Computed values

Formula  Symmetry  System  Functional  Result
CsMgH3  R-3m  -  PBEsol  E_f -0.3 eV atom⁻¹
BeZnTe2  P3m1  -0.75% biaxial strain parallel to (0001)  r²SCAN  volume per atom 25 A^3/atom
ordered Cd0.75Hg0.25S0.75Te0.25  R3m  -  PBEsol  lowest optical-branch frequency at the BZ center (negative for an imaginary mode) 28.77 cm⁻¹
ZnO  P6_3mc  -  LDA  volume per atom 12 A^3/atom
ordered In0.8Al0.2P  I-4m2  -  PBEsol  hole conductivity effective mass (directional harmonic mean) 0.175 m₀; G_H 34.64 GPa; Young's modulus (Voigt–Reuss–Hill average) 89.30 GPa; second-order elastic constant C11 125.0 GPa; second-order elastic constant C12 32.37 GPa
Cs2ZrBr5I  I4mm  +1.6% biaxial strain in (100), no Poisson relaxation  r²SCAN  calculated band gap 2.7 eV
AuCuIn2S4  I-4  -  HSE06  E_f -0.5 eV atom⁻¹
K2MgGeCl6  R-3  -  r²SCAN  E_f -1.8 eV atom⁻¹
YAlWO6  P312  -  HSE06  calculated band gap 4.5 eV
SrCdZn2Sn  Imm2  -  LDA  N(E) within ~0.2 eV of E_F 0.368 states/eV per atom
ordered In0.5Al0.5GaPBi  Amm2  -  HSE06  E_f -0.2 eV atom⁻¹
Mg2Cd2Hg2TeS5  C2  -  PBEsol  D_calc 5.197 g/cm^3; mean distance to the closest neighbouring atom 2.515 Å; unit-cell edge length a 5.935 Å; cell length b 17.46 Å; c-axis lattice parameter 5.933 Å; angle between the a and c axes of the conventional cell 90.27 deg